{"formula": "Si(100)-(2×1), with one H on each dimer atom", "case": "band of the twist of CH2 bonded to C and N (one mode per cell) at the reacting site after the step Si-H* + Hf(NEtMe)4 → Si-NEtMe* + HfH(NEtMe)3, 1.2 nm² cell", "xc": "rev-vdW-DF2", "remark": "not checked against measurements; the product may have lower forms", "IR intensity per cell from the dynamic dipole normal to the surface [km/mol]": 0.6}
{"formula": "low-cristobalite SiO2(101) (single-silanol coverage: 4.9 nm⁻²)", "case": "band of the Si-O stretch of O bonded to Hf and Si (mixed with the Hf-O stretch of O bonded to Hf and Si; one mode per cell) at the reacting site after the step O-H* + Hf(MeCp)2Me(OMe) → O-Hf(MeCp)Me(OMe)* + MeCpH, 1.6 nm² per periodic cell", "xc": "r²SCAN+rVV10", "remark": "not checked against measurements; the product may have lower forms", "IR intensity per cell from the dynamic dipole normal to the surface [km/mol]": 390}
{"formula": "Ge(111), with one H on each top Ge atom", "case": "band of the symmetric C-H stretch of CH3 bonded to N (6 modes per cell) at the reacting site after the step Ge-H* + Hf(NMe2)4 → Ge-Hf(NMe2)3* + HNMe2, 1.2 nm² cell", "xc": "DFT (PBEsol)", "remark": "not checked against measurements; the product may have lower forms", "IR intensity per cell from the dynamic dipole normal to the surface [km/mol]": 58}
{"formula": "hydroxylated m-HfO2(-111) with 2.3 terminal and 2.3 bridging OH groups per nm²", "case": "band of the bend of OH bonded to two Hf (the 3rd highest in wavenumber of 4 such; one mode per cell) at the reacting site after the step (O)2HfCl2* + H2O → (O)2HfCl(OH)* + HCl (earlier: HfCl4 binds at O-H and loses Cl as HCl, then the grafted group loses Cl as HCl to another O-H), 1.3 nm² per periodic cell", "xc": "rev-vdW-DF2", "remark": "not checked against measurements; the product may have lower forms", "IR intensity per cell from the dynamic dipole normal to the surface [km/mol]": 1.1}
{"formula": "bare Ir(111) surface", "case": "band of the Ti-N stretch of N bonded to two C and Ti (one mode per cell) at the reacting site after the step Ti(NMe2)4 → Ti(NMe2)3* + NMe2*, 1.0 nm² per periodic cell", "xc": "DFT (PBEsol)", "remark": "not checked against measurements; the product may have lower forms", "IR intensity per cell from the dynamic dipole normal to the surface [km/mol]": 12}
{"formula": "β-Si3N4(0001) with 6.0 NH2 and 6.0 NH per nm²", "case": "band of the symmetric N-H stretch of hydrogen-bonded NH2 bonded to Si (one mode per cell) at the reacting site after the step N-H* + Ru(EtCp)(dmpd) → N-Ru(EtCp)* + Hdmpd (dmpd = 2,4-dimethylpentadienyl), 1.5 nm² cell", "xc": "DFT (PBEsol)", "remark": "not checked against measurements; the product may have lower forms", "IR intensity per cell from the dynamic dipole normal to the surface [km/mol]": 20}
{"formula": "amorphous InGaZnO4 with 6.9 OH per nm²", "case": "band of the antisymmetric deformation of CH3 bonded to C (4 modes per cell) at the reacting site before the step O-AlMe(OiPr)* + H2O → O-Al(OH)(OiPr)* + CH4 (earlier: AlMe2(OiPr) monomer binds at O-H and loses Me as CH4), 1.2 nm² cell", "xc": "DFT (PBEsol)", "remark": "not checked against measurements; one small patch, and a learned potential made the glass; rough, from few k-points", "total in-plane IR intensity per cell (both components added) [km/mol]": 6.2}
{"formula": "bare Mo(110)", "case": "band of the antisymmetric deformation of CH3 bonded to Al and Mo (mixed with the antisymmetric deformation of CH3 bonded to Al; the higher in wavenumber of 2 such; one mode per cell) at the reacting site after the step AlMe3 → AlMe2* + Me*, 1.1 nm² cell", "xc": "rev-vdW-DF2", "remark": "not checked against measurements; the product may have lower forms", "IR intensity per cell from the dynamic dipole normal to the surface [km/mol]": 1.1}
{"formula": "bare Ru(0001) surface", "case": "band of the up-and-down vibration of H bonded to three Ru (one mode per cell) at the reacting site after the step RuCp2 → C10H9Ru* + H* (RuCp2 dissociates at a C-H bond of a ring), 1.0 nm² per periodic cell", "xc": "DFT (PBEsol)", "remark": "not checked against measurements; the product may have lower forms", "IR intensity per cell from the dynamic dipole normal to the surface [km/mol]": 0.0}